{"compound": "GaAl4P5", "space_group": "I-4m2", "system": "biaxially strained by +1% in the (001) plane", "method": "PW91", "mean atomic volume [Å^3/atom]": 21.1}
{"compound": "Pb2SiGe3", "space_group": "P3m1", "method": "r2SCAN", "formation enthalpy [eV atom⁻¹]": 0.28}